Within r2SCAN, B incorporated on the C sublattice (B_C) (next to 2 Ta and 4 Ti) in TaTi3C4 (tantalum titanium carbide) in Pm-3m (1 out of 16) is found to have a near-Fermi-level density of states (DOS, window half-width ≈ 0.4 eV) of 0.224 states/eV per atom.
Al3As4In3N2 in P3m1 was studied in HSEsol, where its near-Fermi-level density of states (DOS, window half-width ≈ 0.4 eV) equals 0.043 states/eV per atom.
Within optPBE-vdW, D022 NbPd3 in I4/mmm is found to have a near-Fermi-level density of states (DOS, window half-width ≈ 0.4 eV) of 0.526 states/eV per atom.
Nb incorporated on the Sc sublattice (Nb_Sc) in ScTe (scandium monotelluride) in P63/mmc (1 out of 16) was studied in PBEsol, where its near-Fermi-level density of states (DOS, window half-width ≈ 0.4 eV) equals 0.671 states/eV per atom.